{"compound": "orthorhombic molybdenum mononitride", "space_group": "Pnma, #62", "system": "Br trapped at a vacancy of N, bromine with 6 Mo and 8 N in its coordination shell", "method": "PBEsol on rescaled r2SCAN geometries", "remark": "not checked against measurements; the small cell strains the interstitial, raising its energy", "Eb of interstitial Br to the vacancy (no ZPE, Eb > 0 for attraction) [eV]": 4.03, "Br–vacancy binding energy (relative to interstitial Br, positive for attraction, with r2SCAN ZPE correction) [eV]": 4.03}
{"compound": "cubic cobalt monoaluminide", "space_group": "Pm-3m, #221", "system": "Br trapped at a vacancy of Al, bromine with 8 Co and 6 Al in its coordination shell", "method": "r2SCAN+rVV10 on rescaled r2SCAN geometries", "remark": "not checked against measurements; run without spin, though r2SCAN would give the crystal moments; the small cell strains the interstitial, raising its energy", "Eb of interstitial Br to the vacancy (no ZPE, Eb > 0 for attraction) [eV]": 7.75, "Br–vacancy binding energy (relative to interstitial Br, positive for attraction, with r2SCAN ZPE correction) [eV]": 7.79}